Calculated properties

Q: What does HISS give for Mn on Zr's site in monoclinic ZrO2 (P21/c) (net spin 4 μB at charge +1 and 3 μB at charge 0) (remark: the spin is unsure; such values missed their lab check)?
A: The vertical transition energy for radiative electron capture, initial charge state +1 is 3.61 eV.